First-principles data

Within ωB97X-D3(BJ), the gas-phase protolysis IrClF5 + HCl → IrCl2F4 + HF is found to have a transition-state entropy at 298 K and 1 bar (relative to the separated reactants, quartet path, step 2 of 2) of -112.2 J/(mol K) and a zero-point contribution to the transition-state enthalpy (relative to the separated reactants, quartet path, step 2 of 2) of 7.0 kJ/mol.
Within ωB97X-D3(BJ), the gas-phase reaction Hf(MeCp)2(CH3)2 + HOSiH2OSiH2OH → Hf(OSiH2OSiH2OH)(MeCp)2(CH3) + CH4 (path: direct proton transfer from the second OH; second reactant: a molecular model of a pair of neighbouring silanols; surface modeled: silica) is found to have a transition-state entropy at 298 K and 1 bar (relative to the separated reactants, singlet path, step 2 of 2) of -210.7 J/(mol K) and a zero-point contribution to the transition-state enthalpy (relative to the separated reactants, singlet path, step 2 of 2) of 3.9 kJ/mol.
Within ωB97X-D3(BJ), the gas-phase ligand exchange RhCl3 + SiH2Cl2 → RhHCl2 + SiHCl3 (remark: a ground state's spin is unsure) is found to have a transition-state entropy at 298 K and 1 bar (relative to the separated reactants, triplet path) of -164.4 J/(mol K) and a zero-point contribution to the transition-state enthalpy (relative to the separated reactants, triplet path) of 1.2 kJ/mol.
Within ωB97X-D3(BJ), the exchange reaction Co(CH2CHCH2)(CO)3(g) + SiCl4(g) → CoCl(CO)3(g) + SiCl3CH2CHCH2(g) is found to have a transition-state entropy at 298 K and 1 bar (relative to the separated reactants, triplet path, step 1 of 2) of -133.4 J/(mol K) and a zero-point contribution to the transition-state enthalpy (relative to the separated reactants, triplet path, step 1 of 2) of -8.4 kJ/mol.